At the DFT-r2SCAN level, the (110) facet of Rh3Si7 (Im-3m) shows a specific surface energy of 1.41 J/m2.

At the DFT-r2SCAN level, the (041) facet of KZnScTe3 (Cmcm) (remark: perhaps lowered by a distortion) shows a specific surface energy of 0.30 J/m2.

According to DFT-r2SCAN, the (12-32) facet of NaSr3RuO6 (R-3c) has a specific surface energy of 1.21 J/m2.

According to r2SCAN+rVV10, the (210) surface of CsI3 (Pnma) has a specific surface energy of 0.18 J/m2.